DFT results

crystal  system  theory  remark  ΔE per molecule added, θ = 0 → 0.8 nm⁻² [eV]  ΔE per molecule added, θ = 0.8 → 1.6 nm⁻² [eV]  ΔE per molecule added, θ = 1.6 → 2.4 nm⁻² [eV]  ΔE per molecule added, θ = 2.4 → 3.3 nm⁻² [eV]
(2×1)-reconstructed Si0.5Ge0.5(100) with each dimer atom capped by one H  inhibitor layer of (dimethylamino)trimethylsilane (bound by SiMe3(NMe2) + H* → SiC3H9* + C2H7N), 1.22 nm² surface unit cell  optB88-vdW//r2SCAN+rVV10  r2SCAN+rVV10 missed its lab check on layers' densities and losses; this layer may not form  -0.20  -0.23  0.22  0.38